Simulation summary

When tetragonal HfZrRu2As2 (P-4m2) is calculated with DFT-HSE06, the N(E) within ~0.2 eV of E_F is 0.892 states/eV per atom, the G_H is 52.26 GPa, the E_Hill is 142.0 GPa, the elastic stiffness coefficient c11 is 229.2 GPa, the elastic stiffness coefficient c12 is 144.6 GPa and the elastic stiffness coefficient c13 is 130.3 GPa.
We ran DFT (LDA) on K2MgGeSe4 (I-42m) (+1.2% biaxial strain in the (110) plane) and found that its calculated bandgap energy is 1.8 eV.
We ran SevenNet-l3i5 (machine-learned potential) on orthorhombic Al3GaC2O2 (Fmm2) and found that its speed of sound (shear waves, polycrystal) is 4.453 km/s and its Debye temperature from elastic wave velocities is 651.8 K.
When Al2In2N2PAs (Pmm2) (-1% biaxial strain in the (100) plane) is calculated with DFT (LDA), the calculated bandgap energy is 0.0 eV.
When cubic MgLa3O (Pm-3m) is calculated with MACE-MPA-0 (machine-learned potential), the formation energy from the elements is -1.2 eV/atom.
We ran DFT-PBEsol on orthorhombic YTeF (Cmcm) and found that its crystal density is 5.429 g/cm³, its mean NN distance is 2.525 Å, its a-axis lattice constant is 5.997 Å, its b-axis lattice constant is 11.61 Å, its unit-cell edge length c is 4.137 Å and its mean distance between the tellurium site and the 5 closest atoms is 3.115 Å.
When cubic ordered Mg0.75Cd0.25S (P-43m) is calculated with DFT-r2SCAN, the highest Gamma-point phonon wavenumber of the calculated cell is 339.9 cm^-1 and the alloy formation enthalpy from the F-43m parent compounds MgS and CdS is -0.124 meV atom⁻¹.
We ran DFT-PBEsol on tetragonal Hf2Zr3Zn (P4/mmm) and found that its N(E) within ~0.2 eV of E_F is 1.265 states/eV per atom, its G_H is 38.10 GPa, its E_Hill is 101.7 GPa, its elastic stiffness coefficient c11 is 152.5 GPa, its elastic stiffness coefficient c12 is 57.42 GPa and its elastic stiffness coefficient c13 is 95.34 GPa.
When hexagonal PuCl3 (P6_3/m) ((0001) in-plane biaxial strain of +4.5%) is calculated with DFT-HSE06, the net magnetization is 1.2 Bohr magnetons per atom.
We ran DFT-r2SCAN on trigonal InGa4AlSb6 (P3m1) (-4.5% axial strain along [11-20] at fixed cross-section) and found that its mean NN distance is 2.631 Å, its shortest bond length from Sb to its first coordination sphere is 2.620 Å and its maximum first-shell Sb–neighbour separation r_max is 2.796 Å.
We ran DFT-PBEsol on Ta2Nb5 (R-3m) and found that its volume per atom is 18 Å3/atom.
We ran r2SCAN+D3(BJ) on rhombohedral TiTeHBr (R3m) (fixed ZrTeHBr cell) and found that its lowest optical-branch frequency at the BZ center (negative for an imaginary mode) is 95.20 cm^-1.